We ran GGA-PBEsol on LaTeO4F (C2/m) (remark: doubtful) and found that its directionally averaged hole effective mass (harmonic mean) is 4.348 m0.

We ran HSE06 on BeGeLi₂Se₄ (No. 82) and found that its directionally averaged hole effective mass (harmonic mean) is 0.459 m0.

When a two-dimensional structure of CaCdI₄ (No. 12) (1 layer thick) is calculated with r²SCAN+D3(BJ)+SOC, the directionally averaged hole effective mass (harmonic mean) is 0.587 m0.

We ran HSE06 on Cl₃Pb (No. 225) and found that its directionally averaged hole effective mass (harmonic mean) is 0.521 m0.

When ordered Cs₀.₅Rb₀.₅CaH₃ (No. 225) is calculated with LDA, the directionally averaged hole effective mass (harmonic mean) is 0.842 m0, the G_VRH is 22.20 GPa, the Hill-averaged Young's modulus is 52.95 GPa, the highest Gamma-point phonon wavenumber of the calculated cell is 1334 1/cm, the alloy formation enthalpy from the Pm-3m parent compounds RbCaH₃ and CsCaH₃ is 0.614 meV per atom and the Poisson's ratio from the Hill-averaged bulk and shear moduli is 0.193.

When MgI2 (R-3m) is calculated with r²SCAN+D3(BJ), the directionally averaged hole effective mass (harmonic mean) is 0.739 m0.

We ran GGA-PBEsol on GeMg₅O₈Zn (No. 71) (remark: doubtful) and found that its directionally averaged hole effective mass (harmonic mean) is 1.576 m0.

When a two-dimensional structure of AgCrP₂S₆ (No. 13) (1 layer thick) is calculated with r²SCAN (remark: not the ground state; doubtful), the directionally averaged hole effective mass (harmonic mean) is 1.249 m0.

When SrSiF (C2/m) is calculated with r²SCAN, the directionally averaged hole effective mass (harmonic mean) is 1.061 m0.

When BaNb₂O₆ (No. 12) is calculated with TASK (remark: doubtful), the directionally averaged hole effective mass (harmonic mean) is 1.418 m0.

When F₂H₃K₅ (No. 12) is calculated with GGA-PBEsol (remark: doubtful), the directionally averaged hole effective mass (harmonic mean) is 1.777 m0.

We ran LDA on Al₆As₅P (No. 5) and found that its directionally averaged hole effective mass (harmonic mean) is 0.244 m0.

When MgZn5SSe5 (Pm) is calculated with GGA-PBEsol, the directionally averaged hole effective mass (harmonic mean) is 0.273 m0.

When a sheet of SnSSe (C2/m) (2 layers) is calculated with r²SCAN+D3(BJ), the directionally averaged hole effective mass (harmonic mean) is 0.376 m0.

We ran optB88-vdW on BiGe₂Sb₃Te₈ (No. 6) and found that its directionally averaged hole effective mass (harmonic mean) is 0.104 m0.

When N₂STi₂ (No. 36) is calculated with r²SCAN+D3(BJ) (remark: doubtful), the directionally averaged hole effective mass (harmonic mean) is 1.465 m0.

When ordered CsRbAgP₀.₅As₀.₅ (No. 6) is calculated with r²SCAN, the directionally averaged hole effective mass (harmonic mean) is 1.605 m0 and the alloy formation enthalpy from the Amm2 parent compounds Cs₄Ag₂PAs and Rb₄Ag₂PAs is 1.965 meV per atom.

We ran LDA on a two-dimensional structure of ordered Hf₀.₆Zr₀.₄SSe (No. 8) (1 layer thick) and found that its directionally averaged hole effective mass (harmonic mean) is 0.185 m0.

When MnNiO₈S₂ (No. 164) is calculated with HSE06 (remark: doubtful), the directionally averaged hole effective mass (harmonic mean) is 1.770 m0.

When Al₂B₂P₃Sb (No. 160) is calculated with r²SCAN, the directionally averaged hole effective mass (harmonic mean) is 0.294 m0.

We ran r²SCAN on a two-dimensional structure of MnO₄Pd (No. 12) (layer count 2) (remark: not the ground state; doubtful) and found that its directionally averaged hole effective mass (harmonic mean) is 2.704 m0.

We ran vdW-DF2 on InAl2NP2 (Imm2) (remark: doubtful) and found that its directionally averaged hole effective mass (harmonic mean) is 0.321 m0.

When Rb₂SnSrTe₄ (No. 121) is calculated with r²SCAN, the directionally averaged hole effective mass (harmonic mean) is 1.272 m0.

We ran r²SCAN on MgCd3HgSeTe4 (P1) and found that its directionally averaged hole effective mass (harmonic mean) is 0.257 m0, its G_VRH is 14.28 GPa, its Hill-averaged Young's modulus is 38.46 GPa, its alloy formation enthalpy from the I-4 parent compounds Cd₄HgSeTe₄ and Mg₄HgSeTe₄ is 0.861 meV per atom, its Poisson's ratio from the Hill-averaged bulk and shear moduli is 0.347 and its vL (polycrystal) is 3.268 km/s.